crystal; space group; case; theory; oxygen vacancy donor level below the conduction band minimum [eV]; depth ΔE of the deepest defect level from the closer of E_c and E_v [eV]; acceptor transition level relative to the valence band maximum [eV]
ilmenite-type magnesium metagermanate; R3̄; oxygen-site vacancy (VO); r2SCAN, against HSE06's band edges; 2.63; 2.74; 5.63